Computed values

| crystal | symmetry | system | functional | distance from the Ga atom to its nearest neighbour, Se (charge 0) [Å] | displacement of the Ga atom from the lattice site (charge 0) [Å] | distance from the Ga atom to its nearest neighbour, Se (charge -2) [Å] | displacement of the Ga atom from the lattice site (charge -2) [Å] |
|---|---|---|---|---|---|---|---|
| 2H-WSe$_2$ | P6$_3$/mmc, No. 194 | Ga-on-W substitution | DD-RSH-CAM | 2.55 | 0.08 | 2.52 | 0.08 |